First-principles data

Sn solute at the Σ9(114)[1$\bar{1}$0] STGB in fcc Rh, solute on the Rh site 1.1 Å away from the interface plane, boundary area of 1.23 nm² per solute atom by r2SCAN (remark: this method missed its lab check) → E$_{seg}$ vs. substitutional solute in bulk Rh (E$_{seg}$ < 0: segregation favored) -0.29 eV